Calculated properties

According to r2SCAN meta-GGA, orthorhombic Sr₂AgInAsPH₂ (space group No. 53) has a formation energy from the elements of -0.68 eV atom⁻¹.

According to HSE06+D3, orthorhombic antimony selenide (space group No. 62) has a formation energy from the elements of -0.28 eV atom⁻¹. In the lab, it shows a formation enthalpy of -127.7 kJ/mol (298 K).

According to HSEsol, CdZnS4 (space group P21/c) has a formation energy from the elements of -0.48 eV atom⁻¹.

According to r2SCAN meta-GGA, trigonal PaUTi (space group No. 164) has a formation energy from the elements of -0.03 eV atom⁻¹.

At the r2SCAN+rVV10 level, orthorhombic In₄GaN₅ (space group No. 33) shows a formation energy from the elements of -0.25 eV atom⁻¹.

According to r2SCAN meta-GGA, YC (space group I41/amd) has a formation energy from the elements of -0.37 eV atom⁻¹.

According to HSE06 hybrid DFT, orthorhombic PbZnO₂ (space group No. 63) has a formation energy from the elements of -1.22 eV atom⁻¹.

According to r2SCAN meta-GGA, Hf11Fe25Ge12 (space group P4/mmm) has a formation energy from the elements of -0.11 eV atom⁻¹.

According to optB86b-vdW, PbS3 (space group P21/m) has a formation energy from the elements of -0.23 eV atom⁻¹.

At the r2SCAN meta-GGA level, rhombohedral ZnAl₄ON₄ (space group No. 160) shows a formation energy from the elements of -1.61 eV atom⁻¹.

At the r2SCAN meta-GGA level, cubic Gd₃YO₆ (space group No. 206) shows a formation energy from the elements of -3.76 eV atom⁻¹.

At the r2SCAN meta-GGA level, AgInSi2As4 (space group I-4) shows a formation energy from the elements of -0.14 eV atom⁻¹.

At the r2SCAN meta-GGA level, Lu5Y5Ni4Pt4Au2Sn2Bi4Sb4 (space group I-4) shows a formation energy from the elements of -1.00 eV atom⁻¹.

At the r2SCAN meta-GGA level, rhombohedral Cr₂Co₄Ga₇ (space group No. 166) shows a formation energy from the elements of -0.16 eV atom⁻¹.

According to r2SCAN meta-GGA, rhombohedral Rh₈Zn₃Si₅ (space group No. 146) has a formation energy from the elements of -0.68 eV atom⁻¹.

According to r2SCAN+U, cubic cuprous oxide (space group No. 227) has a formation energy from the elements of -0.36 eV atom⁻¹. Experiment gives Cu2O (cuprite, Pn-3m) a formation enthalpy of -170.7 kJ/mol (298.15 K).